Calculated properties

Within r²SCAN ΔSCF on r²SCAN+rVV10 geometries, a surface Mo atom (bonded to 10 Mo, and to N of the adsorbate; 0.2 Å above the adsorbate-free surface's top heavy atom) beside intact adsorbed Mo(NMe2)4 on bare Mo(110) (coverage 0.89 per nm²) (remark: its lab check passed, but had no case like this; partly dissociated, with a bond stretched by over 18%) is found to have a binding energy of the Mo 3d5/2 photoemission line (zero at the Fermi level, calibrated using one measured line) of 227.94 eV, a Mo 3d5/2 core-level shift with respect to the substrate line of 0.04 eV, an initial-state contribution to the substrate-referenced molybdenum 3d5/2 binding-energy shift of 0.16 eV and a final-state relaxation term in BE(Mo 3d5/2) − BE(substrate Mo 3d5/2) of -0.12 eV.